First-principles data

Task: estimate the DFT-LDA result for an oxygen-for-nitrogen substitution in TaMoN2 in #164 (substitution level 1/18).
Answer: density of states within about 0.4 eV of the Fermi level 0.395 states/eV per atom

Q: What does PET-MAD-S 1.6 (machine-learned potential) give for the (10-11) surface of trigonal Te in P3121 (14.8 Å film)?
A: The surface energy is 0.5 J/m2.

Task: estimate the GGA-PBEsol result for Cs2Mg2Cl3I3 in #6.
Answer: electron effective mass 0.31 m_e

Q: What does HSE06@PBE give for the (001) facet of Mg2ZnO3 in #71 (film 13.6 angstroms in thickness)?
A: The electron affinity is 2.7 eV.

Task: estimate the GGA-PBE result for cubic SnO2 in #205.
Answer: lattice constant a 5.170 Å

Task: estimate the HSE06@PBE result for the (100) facet of LaLuS3 in #11 (film 6.9 angstroms in thickness).
Answer: theoretical band gap 3.3 eV

Task: estimate the GGA-PBEsol result for the (110) facet of zinc-blende SnGe (H-capped slab of thickness 4.3 Å).
Answer: surface energy relative to the bulk and H2 molecules 0.397 J/m²

Q: What does GGA-PBEsol give for the (100) facet of SrCu2Sb2 in #129 (film 6.8 angstroms in thickness)?
A: The density of states within about 0.2 eV of the Fermi level is 0.417 states/eV per atom.

Task: estimate the HSE06@PBE result for the neutral oxygen self-interstitial in SnSiO4 in #20 (supercell size: 24 atoms).
Answer: theoretical widest gap near the Fermi level 4.406 eV and theoretical gap between filled and empty levels 4.406 eV

Task: estimate the HSE06 hybrid DFT result for PbSnO2 in P4mm.
Answer: theoretical smallest direct gap 2.544 eV

Task: estimate the GGA-PBEsol result for the (001) facet of MoRuNi in #12 (film 18.0 angstroms in thickness).
Answer: work function 4.9 eV

Task: estimate the BLYP result for a thin film exposing the (110) face of PdSn4 (≈8-Å-thick layer).
Answer: work function 3.9 eV